{"compound": "the reaction SiH2I2* → SiH2I* + I* on Si-terminated tetragonal MoSi2(112) precovered with 2.4 (CH3)3CN per nm²", "system": "1.65 nm² cell", "method": "r2SCAN+rVV10//rev-vdW-DF2", "remark": "not checked against measurements", "surface reaction energy ΔE, each adsorbate in its own cell [eV]": -1.22}
{"compound": "Si42C10O64 model of amorphous silicon oxycarbide containing 9 at.% carbon and no hydrogen", "system": "reaction Si-C + CH3OH → Si-OCH3 + H-C of one molecule with one Si-C bond, at a representative 1.95 Å Si–C bond, with the attacked Si coordinated by 2 O and 2 C, and the leaving C by 4 Si at 96°, 103° and 127° to that bond", "method": "PBE0-D3(BJ) on r2SCAN+rVV10 geometries", "remark": "the same calculation in r2SCAN+rVV10 missed its lab check on reaction energies; the glass is a bond-switching model", "overall reaction energy from the free gas molecule and guest-free glass to the product (negative if downhill) [eV]": 0.71}
{"compound": "reaction W((CH3)3CN)2(N(CH3)2)2* → W(CH3C(CH2)(CH3)N)((CH3)3CN)(N(CH3)2)2* + H* on Si-terminated tetragonal WSi2(112)", "method": "optB88-vdW//rev-vdW-DF2", "remark": "this method puts whole depositions too far uphill", "surface reaction energy ΔE, each adsorbate in its own cell [eV]": -0.57}
{"compound": "otherwise Cl-passivated Ge(001)-2×1 surface", "system": "reaction Br* + H* → HBr(g) (recombinative desorption) at the two atoms of one dimer (Ge-Br and Ge-H), periodic surface cell, 2.56 nm²", "method": "rev-vdW-DF2//r2SCAN+rVV10", "remark": "not checked against measurements", "reaction energy to the separated products [eV]": 1.71, "reaction energy ΔE before by-product desorption, products adsorbed [eV]": 1.16, "energy of desorption of the gaseous product [eV]": 0.54}
{"compound": "dissociation of adsorbed CH4 into adsorbed CH3 and adsorbed H on the Si-terminated (111) surface of CoSi2 precovered with 5.4 CH3 per nm²", "system": "cell cross-section 1.12 nm^2", "method": "rev-vdW-DF2", "remark": "not checked against measurements; the surface itself rearranges; the layer rearranges into a lower form than its reference", "surface reaction energy ΔE, each adsorbate in its own cell [eV]": -0.52}
{"compound": "the reaction H2O* → OH* + H* on Rh(211) precovered with 1.7 (Cp) per nm²", "system": "1.78 nm² cell", "method": "RPBE//rev-vdW-DF2", "remark": "not checked against measurements; the search may have missed a lower arrangement of the layer", "surface reaction energy ΔE, each adsorbate in its own cell [eV]": -0.45}
{"compound": "diamond(100)-(2×1), with one H on each dimer atom", "system": "etch step (*C)CH3 → *CH + CH2(g) (CH2 leaving; once the site has reacted with 2 H2), 1.01 nm² cell", "method": "rev-vdW-DF2//r2SCAN+rVV10", "remark": "r2SCAN+rVV10 missed its lab check on desorption; may include the relief of strain in an etched pit", "reaction energy to separated products [eV]": 2.62}
{"compound": "(2×2) N-adatom reconstruction of AlN(0001) (otherwise H-covered)", "system": "reaction SiH3* + H* → SiH4(g) (recombinative desorption) at an adatom and the nearest rest atom (N-SiH3 and Al-H), periodic surface cell, 1.00 nm²", "method": "RPBE//r2SCAN+rVV10", "remark": "not checked against measurements", "reaction energy to the separated products [eV]": 2.78, "reaction energy ΔE before by-product desorption, products adsorbed [eV]": 2.74, "energy of desorption of the gaseous product [eV]": 0.04}
{"compound": "the reaction CH3Cl* → CH3* + Cl* on Cu(111)", "method": "optB88-vdW//rev-vdW-DF2", "remark": "not checked against measurements", "surface reaction energy ΔE, each adsorbate in its own cell [eV]": -0.73}
{"compound": "*CH3CH(CH3)NH2 → *CH3CH(CH3)NH + *H on NiAl(100) (Al-terminated)", "method": "optB88-vdW//rev-vdW-DF2", "remark": "not checked against measurements", "surface reaction energy ΔE, each adsorbate in its own cell [eV]": -1.07}
{"compound": "dissociation of adsorbed RuHF4 into adsorbed RuF4 and H on the Al/Ru-terminated RuAl(110) surface", "method": "RPBE//rev-vdW-DF2", "remark": "this method puts whole depositions too far uphill", "surface reaction energy ΔE, each adsorbate in its own cell [eV]": -0.56}
{"compound": "amorphous HfSiO4 network", "system": "reaction Hf-O + CH3OH → Hf-OCH3 + H-O of one molecule with one Hf-O bond, one typical reaction site, bond length 2.11 Å, first shell of the attacked Hf: 6 O, of the leaving O: 1 Si and 2 Hf at 92° and 135° to the bond", "method": "rev-vdW-DF2 on r2SCAN+rVV10 geometries", "remark": "the same calculation in r2SCAN+rVV10 missed its lab check on reaction energies; a learned potential made the glass; other bonds change too; the search is unsure in glasses with a metal; the attacked bond doesn't fully break", "overall reaction energy from the free gas molecule and guest-free glass to the product (negative if downhill) [eV]": 1.44}